{"compound": "TiNbAlC", "space_group": "P-6m2, No. 187", "method": "DFT (r2SCAN)", "number of electrons in occupied 3d states per Ti atom": 2.8, "normalized first moment of the occupied Ti 3d projected density of states about EF [eV]": -2.50, "number of electrons in occupied 4d states per Nb atom": 4.1, "normalized first moment of the occupied Nb 4d projected density of states about EF [eV]": -2.95, "number of electrons in occupied 3p states per Al atom": 2.2, "normalized first moment of the occupied Al 3p projected density of states about EF [eV]": -2.79}
{"compound": "MgIr6Al5", "space_group": "Immm, No. 71", "system": "Mössbauer hyperfine parameters of 193Ir", "method": "DFT (r2SCAN)", "⟨δ⟩ relative to Ir metal [mm/s]": -0.44}
{"compound": "Hf7B6C3", "space_group": "Cmmm, No. 65", "method": "DFT (r2SCAN)", "real dielectric function ε1(633 nm)": 8.3, "imaginary dielectric function ε2(633 nm)": 20}
{"compound": "SrYAuSi3", "space_group": "Fmmm, No. 69", "method": "DFT (r2SCAN)", "shear modulus μ [GPa]": 56.6, "Young's modulus (Y) [GPa]": 140, "Poisson's ratio σ": 0.23, "ρ [g/cm^3]": 5.90, "bulk modulus under hydrostatic loading [GPa]": 82.8, "elastic anisotropy (universal index)": 0.32}